PBEsol on HSE06 geometries gives the point defect Be_C in 4H-silicon carbide (P6_3mc, hexagonal) (4H polytype, charge +1, spin 3/2, on the quasi-cubic site of C, about C3v symmetry, nucleus: Si with 3 C at 1.87 Å and 1 Be at 2.10 Å, 2.1 Å from the atom with the most spin, mean of 3 alike) (remark: this charge is never the stable one) a N↑ − N↓ in the atom's Voronoi cell of 0.201 electrons.